Simulation summary

monoclinic AgAu5O4 in C2/m by MACE-MPA-0 (machine-learned potential) => modulus of rigidity (Hill average) 14.96 GPa, isotropic Young's modulus in the Voigt–Reuss–Hill (VRH) scheme 41.11 GPa, maximum phonon frequency at Γ (simulation cell) 474.5 1/cm, Ag3O2–Au3O2 mixing energy (R-3m endmembers as reference) -9.167 meV atom⁻¹, Poisson's ratio (Hill) 0.374, longitudinal wave speed c_L in a polycrystal 2.595 km s⁻¹
tetragonal La8Ge5Sn in I-4, As_Ge (site 1 of 2), 1/10 substitution by vdW-DF2 => density of states N(E) averaged over approximately E_F ± 0.4 eV 0.660 states/eV per atom
orthorhombic Co3IrAl4 in Pmmm by DFT-r2SCAN => bulk elastic modulus 210 GPa
trigonal Y3PS2 in P-3m1 by DFT-PBEsol => density of states N(E) averaged over approximately E_F ± 0.4 eV 0.351 states/eV per atom
orthorhombic LaCo2AsN in Cmcm by HSEsol => magnetic moment per atom 0.84 Bohr magnetons per atom
monoclinic Ag2B2SSe3 in C2 by DFT-PBEsol (remark: doubtful) => directionally averaged hole effective mass (harmonic mean) 0.320 m0
tetragonal Nb3B2 in P4/mbm, Au_Nb (6-fold site), 1/18 substitution by DFT-r2SCAN => substitution energy 4.05 eV
monoclinic Cu2CdSnSSe3 in Cm by PET-OMAD-S+D3(BJ) (machine-learned potential) => volume 22.3 Å3/atom
monoclinic AgNCO in P2_1/m by TM => calculated largest energy gap near the Fermi level 2.880 eV, calculated gap between the highest occupied and lowest unoccupied levels 2.880 eV
trigonal Hf2VC3 in P-3m1 by DFT-PBEsol => density of states N(E) averaged over approximately E_F ± 0.4 eV 0.338 states/eV per atom
tetragonal Co2NiAl(100) in I-4m2, 5.4 Å thick by MACE-MPA-0 (machine-learned potential) => surface energy 2.23 J/m^2
hexagonal RhIn2(10-10) in P-62m, 6.4 Å thick by N12 (remark: doubtful: it includes the strain energy of another functional's geometry) => surface energy 1.15 J/m^2
monoclinic Fe2Pt2Ni3(100) in C2/m, 8.1 Å thick by PBEsol+DMFT => largest persistent d-electron local moment in the paramagnet 2.829 μB, largest equal-time local magnetic moment of any d shell 2.965 μB
rhombohedral BaSrZn2 in R3m, La_Ba, 1/7 substitution by HSE12 => density of states N(E) averaged over approximately E_F ± 0.4 eV 0.745 states/eV per atom
cubic BaSrCaRuO6 in F-43m by WC (remark: not the ground state; doubtful: the cell and its end members may not have kept one structure) => Ba2CaRuO6–Sr2CaRuO6 mixing energy (Fm-3m endmembers as reference) 2.894 meV atom⁻¹
tetragonal NaLiAl2Se4 in I-4 by DFT-PBEsol => transverse elastic wave velocity in the polycrystal 1.852 km s⁻¹, Debye temperature from elastic wave velocities 212.9 K
Ta3NbSn8 in P422 by PET-OMat-S (machine-learned potential) => volume 22.9 Å3/atom
C15 TaCo2 in Fd-3m, Ru substituting for Co, 1 in 16 by DFT-PBEsol => density of states N(E) averaged over approximately E_F ± 0.4 eV 1.390 states/eV per atom, spin polarization ratio near the Fermi energy -10.46 %, net μ_spin per cell 4.965 μB, maximum spin magnetic moment on a single atom 0.385 μB
Mg2Zn3S5 in I-4m2 by DFT-HSE06 => lattice parameter along the a axis 3.899 Å, unit-cell parameter c 27.67 Å
tetragonal CaLaPd5As2 in P4/mmm, Pd_i^0, vs. pure elements, 36 atoms/cell by DFT-r2SCAN => formation energy E_f 1.53 eV
monoclinic Hf3PTe3 in P2_1/m, I_Te (4-fold site), 1/12 substitution by DFT-PBEsol => density of states N(E) averaged over approximately E_F ± 0.4 eV 0.392 states/eV per atom
trigonal Na2SrO2 in P-3m1, V_Sr^0, vs. pure elements, 45 atoms/cell by DFT-PBEsol => formation energy E_f 7.61 eV
monoclinic SrOsO3(001) in C2/m, 12.3 Å thick by r2SCAN+rVV10 => valence band maximum below the vacuum level 4.29 eV
trigonal Pd2In3 in P-3m1, Fe_Pd, 1/12 substitution by BEEF-vdW (remark: doubtful) => density of states N(E) averaged over approximately E_F ± 0.4 eV 0.379 states/eV per atom
tetragonal V3W2Al in P4/mmm, W_Al^0, vs. pure elements, 24 atoms/cell by vdW-DF3-opt1 (remark: doubtful: it includes the strain energy of another functional's geometry) => formation energy E_f 0.51 eV
tetragonal ZrCuGeAs in P4/nmm by DFT-PBEsol => density of states N(E) averaged over approximately E_F ± 0.2 eV 0.145 states/eV per atom
tetragonal Ti2Pt(100) in I4/mmm, 6.3 Å thick by DFT-HSE06 (remark: doubtful: it includes the strain energy of another functional's geometry) => surface energy 2.25 J/m^2
bcc gold by DFT-r2SCAN => density of states N(E) averaged over approximately E_F ± 0.4 eV 0.268 states/eV per atom
tetragonal Zr2PdH2(100) in I4/mmm, 9.5 Å thick by DFT-r2SCAN => WF 3.73 eV
monoclinic MgCd2HgS4 in Pm, Ag_Mg, 1/4 substitution by DFT-PBEsol => substitution energy 3.56 eV
tetragonal PdZnIn4 in P4/mmm by DFT-PBEsol => density of states N(E) averaged over approximately E_F ± 0.2 eV 0.355 states/eV per atom, modulus of rigidity (Hill average) 26.34 GPa, isotropic Young's modulus in the Voigt–Reuss–Hill (VRH) scheme 69.58 GPa, elastic constant C11 105.6 GPa, elastic constant C12 52.08 GPa, elastic constant C13 46.59 GPa
hexagonal Sc6PdSi2 in P-62m by SevenNet-l3i5 (machine-learned potential) => formation enthalpy -0.63 eV per atom